Computed values

1. rhombohedral Sr2BiI (#166): r2SCAN+rVV10 total magnetic moment per atom 0.00 μB per atom
2. delta′-LiAl3: DFT-r2SCAN heat of formation -0.08 eV per atom
3. Cs2KYI6 (Fm-3m): r2SCAN+rVV10 total magnetic moment per atom 0.00 μB per atom
4. orthorhombic CeCoGe2 (#63): PBEsol, quasi-harmonic to first order average linear thermal expansion coefficient from 300 to 1000 K calculated with PBEsol 12.0 ppm/K, average linear thermal expansion coefficient at room temperature (PBEsol) 10.9 ppm/K, GGA-PBEsol mean Grüneisen coefficient at room temperature 1.63, thermal pressure coefficient αK_T at room temperature (PBEsol) 3.72 MPa/K
5. cubic zinc hexafluorozirconate: r2SCAN, of the electrons alone, at long wavelengths index of refraction 1.452, birefringence 0.000
6. rhombohedral Ba2BiI (#166): DFT-HSE06 computed band-gap energy 1.36 eV
7. cubic ThRhSb (#216): HSE06+D3 computed minimum direct band gap 1.71 eV, D_calc 10.66 g/cc, energy above the lowest-energy combination of other phases -109 meV/atom
8. Ca2SbI (R-3m), gap: own, wavelength: 589, thickness: 500: r2SCAN+rVV10 with independent particles and r2SCAN+rVV10's gap, at long wavelengths long-wavelength refractive index (IPA) 2.59, independent-particle birefringence Δn in the long-wavelength limit 0.060